* clean a-HfO2 surface, reaction C4H9S* → C4H8 + S* + H* at a full inhibitor layer of butanethiol (bound by BuSH → C4H9S* + H*; 0.8 per nm²), 1.19 nm² cell: transition-state theory on optB88-vdW//r²SCAN+rVV10 (remark: r2SCAN+rVV10 missed its lab check on layers' densities and losses; one patch of a glass that a learned potential made) Arrhenius activation energy E_a,f of the forward step, T = 250 °C 2.18 eV, base-10 logarithm of the forward rate constant in s⁻¹ at 250 °C -7.6, common logarithm of the rate coefficient for the reverse process (per second) at 250 °C -2.1, Arrhenius desorption energy E_des of the gaseous product, T = 250 °C 0.52 eV, common logarithm of k_des in s⁻¹ for the volatile product at 250 °C 11.4
* clean molybdenum (110) surface, reaction C6H13S* → C6H13* + S* at a full inhibitor layer of hexanethiol (bound by HexSH → C6H13S* + ½ H2; 5.9 per nm²), 1.54 nm² cell: transition-state theory on r²SCAN+rVV10 (remark: this method missed its lab check on layers' densities and losses; with estimated vibrations) Arrhenius activation energy E_a,f of the forward step, T = 250 °C 0.77 eV, log₁₀(A_f/s⁻¹) at 250 °C 13.5, base-10 logarithm of the forward rate constant in s⁻¹ at 250 °C 6.1, log10(r_fwd / s⁻¹) per site at 250 °C, reverse reaction neglected 6.1
* clean copper (110) surface, reaction C4H9S* → C4H9* + S* at a full inhibitor layer of butanethiol (bound by BuSH → C4H9S* + ½ H2; 5.6 per nm²), 1.08 nm² cell: transition-state theory on optB88-vdW//r²SCAN+rVV10 (remark: r2SCAN+rVV10 missed its lab check on layers' densities and losses; other bonds change too; with estimated vibrations) Arrhenius activation energy E_a,f of the forward step, T = 250 °C 1.13 eV, base-10 logarithm of the forward rate constant in s⁻¹ at 250 °C 2.7, log10(r_fwd / s⁻¹) per site at 250 °C, reverse reaction neglected 2.7
* clean tungsten (110) surface, reaction C3H9Si* → CH3* + C2H6Si* at a full inhibitor layer of chlorotrimethylsilane (bound by SiMe3Cl → SiC3H9* + Cl*; 2.0 per nm²), 1.48 nm² cell: transition-state theory on r²SCAN+rVV10 (remark: this method missed its lab check on layers' densities and losses; with estimated vibrations) Arrhenius activation energy E_a,f of the forward step, T = 250 °C 0.70 eV, log₁₀(A_f/s⁻¹) at 250 °C 13.2, base-10 logarithm of the forward rate constant in s⁻¹ at 250 °C 6.5, log10(r_fwd / s⁻¹) per site at 250 °C, reverse reaction neglected 6.5
* bare Ru(0001), reaction C6H18NSi2* → CH2* + C5H16NSi2* at a full inhibitor layer of hexamethyldisilazane (bound by SiMe3(NHSiMe3) → Si2C6H18N* + ½ H2; 1.9 per nm²), 1.57 nm² cell: transition-state theory on optB88-vdW//r²SCAN+rVV10 (remark: r2SCAN+rVV10 missed its lab check on layers' densities and losses; with estimated vibrations) Arrhenius activation energy E_a,f of the forward step, T = 250 °C 0.19 eV, base-10 logarithm of the forward rate constant in s⁻¹ at 250 °C 11.1, log10(r_fwd / s⁻¹) per site at 250 °C, reverse reaction neglected 11.1
* clean TiN(100), reaction C4H7O2* → C3H7* + CO2 at a full inhibitor layer of butanoic acid (bound by nPrCOOH → C4H7O2* + ½ H2; 5.6 per nm²), 1.78 nm² cell: transition-state theory on optB88-vdW//r²SCAN+rVV10 (remark: r2SCAN+rVV10 missed its lab check on layers' densities and losses; a higher saddle may lie on the way; with estimated vibrations) Arrhenius activation energy E_a,f of the forward step, T = 250 °C 3.00 eV, base-10 logarithm of the forward rate constant in s⁻¹ at 250 °C -15.6, common logarithm of the rate coefficient for the reverse process (per second) at 250 °C 6.6
* bare Pt(111), reaction C4H10O3P* → C4H9O3P + H* at a full inhibitor layer of butylphosphonic acid (bound by BuPO3H2 → PC4H10O3* + ½ H2; 4.8 per nm²), 1.67 nm² cell: transition-state theory on rev-vdW-DF2//r²SCAN+rVV10 (remark: r2SCAN+rVV10 missed its lab check on layers' densities and losses; the reference surface relaxed to a lower form) Arrhenius activation energy E_a,f of the forward step, T = 250 °C 0.72 eV, base-10 logarithm of the forward rate constant in s⁻¹ at 250 °C 6.2, common logarithm of the rate coefficient for the reverse process (per second) at 250 °C 10.9